formula & space group & system & observed & method & remark & result \\
\hline
WMoO6 & Amm2 & - & - & LDA & doubtful: it includes the strain energy of another functional's geometry & formation energy from the elements -2.3 eV per atom \\
alpha-quartz germanium oxide(0001) & - & 5.8 Å thick & - & PBE & - & average nearest-neighbor distance ⟨d$_{NN}$⟩ 1.711 Å; geometric slab thickness excluding atomic radii 5.108 Å; shortest interatomic distance 1.639 Å \\
MnFeB$_8$(110) & #10 & 7.5 Å thick & - & LDA & - & calculated E$_g$ 0.0 eV \\
In$_2$AlNP$_2$ & #156 & neutral $\mathrm{Va_{Al}}$ defect, 24-atom cell, chemical potentials of the pure elements & - & r2SCAN+D3(BJ) & doubtful: it includes the strain energy of another functional's geometry & ΔE$_f$ 3.2 eV \\
NbPt$_2$(010) & #71 & 9.9 Å thick & - & LDA & - & density of states within about 0.2 eV of the Fermi energy 0.834 states/eV per atom \\
Na & Pm-3n & (001) surface, 10.8 Å film & Na (bcc, Im-3m): mean surface energy = 0.273 J/m² (polycrystal, ultrasonic measurement) & PET-OMAD-S (machine-learned potential) & - & surface formation energy 0.2 J/m2 \\
CaMnFeP$_2$(100) & #119 & 5.7 Å thick & - & PBE & doubtful & electron work function 3.6 eV \\
TiHfCN(11$\bar{2}$0) & #160 & 9.4 Å thick & - & vdW-DF-cx & doubtful: it includes the strain energy of another functional's geometry & surface formation energy 3.7 J/m2 \\